Calculated properties

Crystal; System; Functional; Remark; Result
(0001)-oriented β-Si3N4 with surface concentrations of 6.0 × 10¹⁴ OH/cm² and 6.0 × 10¹⁴ NH/cm²; "C atom (bonded to 3 H and C; C-C 1.53 Å; one of 2 alike) of intact adsorbed AlEt3, adsorbate coverage of 0.67 per nm²"; PBEsol ΔSCF on r²SCAN+rVV10 geometries; "its lab check passed, but had no case like this; the surface is metastable, as it has a lower form"; binding energy E_b of the carbon 1s level with respect to the vacuum level of the surface without adsorbates (calibrated to one measured line) 289.74 eV
α-cristobalite SiO2(101) surface with 4.9 single silanol groups per nm²; "C atom (in C2H6O2Sb; bonded to 2 H, O and C) of the adsorbed product of the step O-Sb(OEt)2* + H2O → O-Sb(OH)(OEt)* + EtOH (earlier: Sb(OEt)3 binds at O-H and loses OEt as EtOH), adsorbate coverage of 0.61 per nm²"; PBEsol ΔSCF on r²SCAN+rVV10 geometries; "its lab check passed, but had no case like this; the product may have lower forms; less sure, as electrons probably drifted into a level that the hole pulls down"; binding energy E_b of the carbon 1s level with respect to the vacuum level of the surface without adsorbates (calibrated to one measured line) 292.35 eV
fluorinated monoclinic HfO2(-111), with 18.3 F per nm²; "C atom (bonded to 3 H and C; one of 4 alike) of intact adsorbed SiH3(NiPr2), coverage 0.76 per nm²"; r²SCAN ΔSCF on r²SCAN+rVV10 geometries; "its lab check passed, but had no case like this; the surface is metastable, as it has a lower form; a bond of the surface opens"; binding energy E_b of the carbon 1s level with respect to the vacuum level of the surface without adsorbates (calibrated to one measured line) 290.07 eV
clean Al(111) surface; "C atom (in C2H5; bonded to 2 H and C, and to Al of the surface) of reacted GaEt3 (split into C4H10Ga (on Al) and C2H5 (on Al)), adsorbate coverage of 0.91 per nm²"; PBEsol ΔSCF on r²SCAN+rVV10 geometries; "its lab check passed, but had no case like this; other products may be lower"; E_B(C 1s) (E_F = 0, calibrated to one experimental line) 283.31 eV